DFT results

At the transition-state theory on RPBE with r2SCAN+rVV10's prefactor level, a Ni adatom on Ir(100) (remark: the same calculation in r2SCAN+rVV10 missed its lab check on barriers; functionals disagree on its spin; the prefactor is assumed, and may be tenfold off) shows an atomic exchange rate per path, adatom with surface atom, at 25 °C of 5.7e-08 s⁻¹, an atomic exchange rate per path, adatom with surface atom, at 100 °C of 0.00055 s⁻¹, an atomic exchange rate per path, adatom with surface atom, at 250 °C of 19 s⁻¹ and an atomic exchange rate per path, adatom with surface atom, at 400 °C of 6300 s⁻¹.
At the transition-state theory on RPBE with PBEsol's prefactor level, an Al self-adatom on Al(111) with 25 at.% Mo in the outermost layer (remark: not checked against measurements; the added element's arrangement is assumed; the prefactor is assumed, and may be tenfold off) shows an atomic exchange rate per path, adatom with surface atom, at 25 °C of 6.3e+10 s⁻¹ and an atomic exchange rate per path, adatom with surface atom, at 100 °C of 1.4e+11 s⁻¹.